Calculated properties

formula & space group & method & result \\
\hline
SrGeV2O8 & C2/c & r²SCAN & number of electrons in occupied 4s states per Ge atom 0.5; barycentre of the filled part of the Ge 4s band referenced to the valence band edge E_v -7.33 eV; number of electrons in occupied 4p states per Ge atom 0.9; barycentre of the filled part of the Ge 4p band referenced to the valence band edge E_v -4.67 eV; number of electrons in occupied 3d states per V atom 2.9; barycentre of the filled part of the V 3d band referenced to the valence band edge E_v -2.93 eV \\
La2C & Cmce & r²SCAN+rVV10 & number of electrons in occupied 5d states per La atom 2.1; number of electrons in occupied 4f states per La atom 0.2; normalized first moment of the occupied La 4f projected density of states about E_F -1.71 eV; number of electrons in occupied 2p states per C atom 3.0; normalized first moment of the occupied C 2p projected density of states about E_F -1.95 eV \\
Sr4Pt2Bi5 & P2/m & r²SCAN+rVV10 & number of electrons in occupied 5d states per Pt atom 9.3; normalized first moment of the occupied Pt 5d projected density of states about E_F -2.85 eV; number of electrons in occupied 6s states per Bi atom 1.8; normalized first moment of the occupied Bi 6s projected density of states about E_F -10.87 eV; number of electrons in occupied 6p states per Bi atom 3.9; normalized first moment of the occupied Bi 6p projected density of states about E_F -2.37 eV \\
CsBeP & P4/nmm & r²SCAN+rVV10 & number of electrons in occupied 5p states per Cs atom 5.9; normalized first moment of the occupied Cs 5p projected density of states about E_F -9.95 eV; number of electrons in occupied 3p states per P atom 4.0; normalized first moment of the occupied P 3p projected density of states about E_F -2.27 eV \\